Computed values

thermal ALD of CuAl2 on Al/Cu-terminated θ-CuAl2(101) from Cu(hfac)(vtms), then AlI3, then H2, doses: 10 Pa for 2 s then 100 Pa for 10 s then 100 Pa for 10 s, with 5 s purges, hfac: hexafluoroacetylacetonate, vtms: vinyltrimethylsilane, SiC5H12 / a mean-field microkinetic model on r2SCAN+rVV10//rev-vdW-DF2 (worse than guessing on published processes) (remark: this model missed its lab check; the precursor already loosens a ligand as it lands; the model has no sink for the precursor's carbon, so any that stays limits growth; saturation is unsure, as dense layers rebuild the surface; no growth of CuAl2, with solid AlF3 favoured; that may be false, as this functional puts deposition too far uphill) / net Al deposition per ALD cycle at 100 °C: 0.00 atoms/nm² / net Cu deposition per ALD cycle at 100 °C: 0.00 atoms/nm²
argutite (GeO2), complex of Sb replacing Ge and Ga replacing Ge (Sb_Ge–Ga_Ge), charge 0, atom: Sb with 6 O at 1.93 to 1.97 Å, part of the defect / DFT (r2SCAN) / net Bader charge on Sb in the ground state: 3.13 e
HfZrO4 [Pc, no. 7], complex of Ta replacing Hf and N replacing O (Ta_Hf–N_O), polar orthorhombic phase, Hf and Zr in alternate (001) planes, charge -1, spin 1/2, on the O site with 2 Hf and 2 Zr at a mean 2.19 Å, about C1 symmetry, nucleus: Ta with 1 N at 2.03 Å and 6 O at 2.06 to 2.35 Å, part of the defect and with the most spin / hybrid DFT (HSE06) / Voronoi spin population of the atom: 0.655 electrons / atomic s spin population ρ_s (PAW sphere): 0.087 electrons / N_p↑ − N_p↓ in the atom's PAW sphere: 0.001 electrons / d-projected spin magnetization within the atom's PAW sphere: 0.647 electrons / N_f↑ − N_f↓ in the atom's PAW sphere: 0.001 electrons
GaAs, complex of O replacing As and Be replacing Ga (O_As–Be_Ga), charge 0, C3v symmetry, local vibrational mode: the highest of 3, 2-fold degenerate / RPBE at r2SCAN's lattice / ω_harm (64-site cell, 1 k-point): 586 1/cm
GaN, complex of a vacant Ga site and Mn replacing Ga (Va_Ga–Mn_Ga), charge 0, spin 5/2, about Cs symmetry, nucleus: N with 1 Mn at 1.72 Å and 2 Ga at 1.95 Å, 1.72 Å from the atom with the most spin / r2SCAN on HSE06 geometries (remark: may be spin-contaminated; in a test radical the isotropic part was over 25% off the all-electron value) / isotropic hyperfine parameter A_iso of ¹⁴N: -4.10 MHz / axial part b of the ¹⁴N hyperfine interaction (A∥ = a_iso + 2b): -1.35 MHz
otherwise bare AlN(10-10), reaction NH2* + H* → NH* + H2(g) (elimination from an adsorbed fragment; the group's H leaves with the other site's H) at two bonded surface atoms (Al-NH2 and N-H), 1.23 nm² supercell / r2SCAN+rVV10 (remark: a structure isn't fully relaxed; the surface rearranged as it relaxed) / ΔE_ZPE for the forward barrier, measured from the beginning of the path: -0.30 eV
CH3CH(CH3)OH* dissociation to CH3C(CH3)OH* + H* on F/Mo(110) with 10.7 F atoms/nm², supercell area of 1.12 nm² / harmonic transition-state theory on optB88-vdW//rev-vdW-DF2 (remark: the same calculation in rev-vdW-DF2 missed its lab check on clean surfaces' barriers; the layer has a lower arrangement that the search missed; the barrier may be too high, as the path starts above the reactants' lowest state; the barrier may be too low, as DFT didn't follow the whole path; may be too fast, as any rise to the separated fragments isn't counted) / lg(k_fwd/s⁻¹) at 200 °C: -2.5 / lg(k_fwd/s⁻¹) at 300 °C: 0.2 / lg(k_fwd/s⁻¹) at 400 °C: 2.2
amorphous In-Ga-Zn oxide (In:Ga:Zn = 1:2:1), O atom (bonded to 4 In at 2.10 to 2.23 Å), defect-free, quenched sample 5 / DFT (r2SCAN) (remark: such values missed their lab check; a learned potential made the glass) / ¹⁷O quadrupole coupling C_Q (eQV_zz/h): -2.35 MHz / asymmetry parameter of the nuclear quadrupole interaction: 0.49
Cu [Fm-3m, no. 225], vacancy-mediated Cd diffusion, on the Cu sublattice, in a pair with one Cu vacancy / DFT (r2SCAN) (remark: not checked against measurements) / migration barrier in all three dimensions: 0.82 eV / E_saddle,max (solute hops) − E_min (solute–vacancy pair): 0.44 eV / solute–vacancy binding energy (positive = attractive): 0.26 eV
α-Al2O3, complex of a Cu interstitial and Zn replacing Al (Cu_i–Zn_Al), minimum-energy configuration at every charge state / DD-r2SCAN (remark: the supercell may bias an open shell's anisotropy; not checked against measurements) / P_min (q = +1, E_F at VBM), lowest principal value of the elastic dipole tensor P_ij (P > 0 for expansion): 14.7 eV / P_2 (principal elastic dipole components ordered P_1 ≤ P_2 ≤ P_3, positive = expansive), q = +1, E_F = E_VBM: 18.9 eV / elastic dipole tensor, max. principal value (q = +1, E_F at VBM, > 0 for expansion): 40.7 eV
amorphous ternary oxide containing indium and zinc in a mole ratio of 1 to 2, Zn atom (bonded to 4 O at 1.95 to 2.03 Å) (the higher in coupling of 2 such), undefected host, quenched structure no. 3 / HSE06 on r2SCAN geometries (remark: such values missed their lab check; a learned potential made the glass) / ⁶⁷Zn NMR quadrupolar coupling parameter C_Q: 17.4 MHz
pristine iridium (111) substrate, surface Ir atom (bonded to 9 Ir, and to Cl of the adsorbate; 0.1 Å above the adsorbate-free surface's top heavy atom; one of 4 alike) beside intact adsorbed SnCl4, coverage 0.98 × 10¹⁴ cm⁻² / RPBE ΔSCF on r2SCAN+rVV10 geometries (remark: its lab check passed, but had no case like this; partly dissociated, with a bond stretched by over 18%; at best metastable, as a reacted form is lower) / BE(Ir 4f7/2) relative to the Fermi edge with single-line experimental calibration: 60.65 eV / Ir 4f7/2 BE shift from the substrate signal: -0.16 eV